An In atom (neighbours O at 2.10, 2.12, 2.15, 2.17 and 2.25 Å; H at 2.30 Å; nearest metal Zn at 3.07 Å; 2.28 Å from the defect) at an O vacancy holding one H (charge 0; as H on metal; the missing O was bonded to 2 In, 1 Ga and 1 Zn; nearest metals Ga at 1.8 Å, Zn at 2.0 Å, In at 2.3 Å, In at 3.6 Å and In at 3.7 Å) in amorphous InGaZnO4 (cooled at 270 K/ps) was studied in HSE06 on r2SCAN geometries (remark: a learned potential made the glass; this form is never the stable one in HSE06), where its net s spin on the atom (in its PAW sphere) equals 0.003 electrons, its net p spin on the atom (in its PAW sphere) equals 0.001 electrons and its net d spin on the atom (in its PAW sphere) equals 0.000 electrons.
A Zn atom (neighbours O at 1.91, 1.92, 2.06 and 2.06 Å; nearest metal Ga at 2.86 Å; 6.32 Å from the defect) at an O vacancy holding one H (charge 0; as H on metal; the missing O was bonded to 2 Ga and 2 Zn; nearest metals Ga at 1.8 Å, Zn at 1.8 Å, Zn at 2.5 Å, Ga at 2.6 Å and Zn at 3.3 Å) in amorphous multicomponent oxide with In, Ga and Zn cations in a mole ratio of 1:1:4 was studied in LAK on r2SCAN geometries (remark: a learned potential made the glass; it may ionize in a larger cell; this form is never the stable one in HSE06), where its net s spin on the atom (in its PAW sphere) equals 0.003 electrons, its net p spin on the atom (in its PAW sphere) equals 0.002 electrons and its net d spin on the atom (in its PAW sphere) equals 0.000 electrons.
An O atom (neighbours Zn at 1.95 Å (which has 5 O), In at 2.04 Å (5 O), In at 2.10 Å (4 O); 2.86 Å from the defect) at an O vacancy holding one H (charge 0; as H on metal; the missing O was bonded to 2 In and 1 Zn; nearest metals Zn at 1.8 Å, In at 2.2 Å, In at 2.3 Å, Zn at 2.9 Å and Ga at 3.5 Å) in amorphous multicomponent oxide with In, Ga and Zn cations in a mole ratio of 2:1:2 was studied in HSE06 on r2SCAN geometries (remark: a learned potential made the glass; it may ionize in a larger cell; this form is never the stable one in HSE06), where its net s spin on the atom (in its PAW sphere) equals 0.008 electrons and its net p spin on the atom (in its PAW sphere) equals 0.077 electrons.
Within HSE06 on r2SCAN geometries, an O atom (neighbours Zn at 1.87 Å (which has 3 O), Zn at 1.95 Å (3 O), Zn at 1.98 Å (4 O); 3.16 Å from the defect) at an O vacancy with one H 2.0 Å away (charge 0; as H on metal; the missing O was bonded to 4 Zn; the metals nearest to the vacant site are Zn at 1.9 Å, Zn at 1.9 Å, Zn at 2.3 Å, Zn at 2.4 Å and Zn at 3.4 Å) in amorphous In-Zn oxide (In:Zn = 1:5) (remark: a learned potential made the glass; it may ionize in a larger cell; this form is never the stable one in HSE06) is found to have a net s spin on the atom (in its PAW sphere) of 0.008 electrons and a net p spin on the atom (in its PAW sphere) of 0.056 electrons.
Within HSE06 on r2SCAN geometries, an H atom (neighbours Ga at 1.57 Å (which has 3 O); nearest O at 2.61 and 2.74 Å) at an O vacancy holding one H (charge 0; as H on metal; the missing O was bonded to 3 In and 1 Ga; nearest metals Ga at 2.1 Å, In at 2.5 Å, In at 2.7 Å, In at 3.2 Å and In at 3.2 Å) in non-crystalline In-Ga oxide of metal composition In:Ga = 1:1 (remark: a learned potential made the glass; this form is never the stable one in HSE06) is found to have a net s spin on the atom (in its PAW sphere) of 0.005 electrons.
A Ga atom (neighbours O at 1.82, 1.86 and 1.87 Å; nearest metal Zn at 2.97 Å; 1.9 Å from the defect) with the most spin in its sphere at an O vacancy holding one H (charge 0; as H on metal; the missing O was bonded to 1 In, 2 Ga and 1 Zn; nearest metals Ga at 1.9 Å, Zn at 2.1 Å, Ga at 2.5 Å, In at 2.7 Å and Ga at 3.3 Å) in amorphous multicomponent oxide with In, Ga and Zn cations in a mole ratio of 2:3:1 was studied in DFT-r2SCAN (remark: a learned potential made the glass; it may ionize in a larger cell; this form is never the stable one in HSE06), where its net s spin on the atom (in its PAW sphere) equals 0.077 electrons, its net p spin on the atom (in its PAW sphere) equals 0.065 electrons and its net d spin on the atom (in its PAW sphere) equals 0.014 electrons.
An H atom (neighbours In at 1.82 Å (which has 6 O), In at 2.24 Å (4 O), In at 2.26 Å (5 O); nearest O at 2.27 and 2.41 Å) at an O vacancy with one H 2.3 Å away (charge 0; as H on metal; the missing O was bonded to 3 In; the metals nearest to the vacant site are In at 1.9 Å, In at 2.1 Å, In at 2.2 Å, In at 2.9 Å and In at 3.3 Å) in non-crystalline In-Zn oxide of metal composition In:Zn = 5:1 was studied in DFT-r2SCAN (remark: a learned potential made the glass; it may ionize in a larger cell; this form is never the stable one in HSE06), where its net s spin on the atom (in its PAW sphere) equals 0.024 electrons.
Within LAK on r2SCAN geometries, an In atom (neighbours O at 2.09, 2.12, 2.18 and 2.24 Å; H at 2.09 Å; nearest metal Zn at 3.11 Å; 2.09 Å from the defect) at an O vacancy with one H 2.0 Å away (charge 0; as H on metal; the missing O was bonded to 2 In and 2 Zn; the metals nearest to the vacant site are In at 2.1 Å, In at 2.2 Å, Zn at 2.2 Å, Zn at 2.4 Å and Zn at 3.4 Å) in amorphous In-Ga-Zn oxide (In:Ga:Zn = 2:1:1) (remark: a learned potential made the glass; it may ionize in a larger cell; this form is never the stable one in HSE06) is found to have a net s spin on the atom (in its PAW sphere) of 0.019 electrons, a net p spin on the atom (in its PAW sphere) of 0.023 electrons and a net d spin on the atom (in its PAW sphere) of 0.007 electrons.